Calculated properties

interstitial O impurity at an asymmetric Σ27 grain boundary in fcc Cu, (1 -4 1)/(-11 -4 5), misorientation 35.4°, site ranked 30 of 91 from the most stable by a learned potential, 1.23 solute atoms per nm²
functional: r²SCAN
remark: not checked against measurements
segregation energy from its most stable site in bulk Cu (negative if bound): -0.84 eV